gallium aluminum antimonide GaAlSb₂ (P-4m2), Ru incorporated on the Al sublattice, ordered alloy / r²SCAN+rVV10 (remark: this charge state isn't settled) / Bader charge of the Ru atom (defect charge -1): -0.28 e